Simulation summary

According to HSE06, CaB2C6 (space group Fmm2, no. 42) has a formation energy from the elements of -0.17 eV per atom. According to r2SCANh, Cu2InAlS4 (space group I-4, no. 82) has a low-frequency dielectric constant of 8.6. At the HSE06 level, K2SnS3 (potassium trithiostannate) (space group P-1, no. 2) shows a calculated minimum direct band gap of 3.37 eV and a calculated E_g^SOC of 3.37 eV. At the G₀W₀@PBEsol level, TiCd (space group P4/nmm, no. 129) (start: PBEsol) shows a G0W0/PBEsol hot-electron lifetime at 2 eV of 3.8 fs, an electron inelastic mean free path at 2 eV (G0W0 on top of PBEsol) of 1.1 nm, a quasihole lifetime at 2 eV from one-shot GW on top of PBEsol of 3.4 fs, a hot-hole inelastic scattering length at 2 eV by G0W0 starting from PBEsol of 1.4 nm and an electron inelastic mean free path at 5 eV (G0W0 on top of PBEsol) of 0.9 nm.